Computed values

formula; symmetry; case; functional; remark; ⁴³Ca Fermi contact coupling [MHz]; anisotropic ⁴³Ca hyperfine constant b (A∥ = a + 2b) [MHz]
beta-Ga2O3; C2/m; Ca on Ga's site next to Sn on Ga's site, charge +1, spin 1/2, on the Ga site with 6 O at a mean 2.00 Å and the Ga site with 6 O at a mean 2.00 Å, about C1 symmetry, nucleus: Ca with 6 O at 2.12 to 2.32 Å, part of the defect, 2.3 Å from the atom with the most spin; DD-PBE0 on HSE06 geometries; the isotropic part lacks core polarization; 2.04; -0.54